Simulation summary

MnSn3 in P-1 by r²SCAN => ΔEf 0.10 eV/atom
HgZn15Ga2Al2S16Cl12 in P2, monoclinic by r²SCAN+rVV10 => ΔEf -1.14 eV/atom
Li2Ni3Al2 in I4/mmm, tetragonal by r²SCAN => ΔEf -0.38 eV/atom
KSc3O5 in Pnma, orthorhombic by r²SCAN+rVV10 => ΔEf -3.52 eV/atom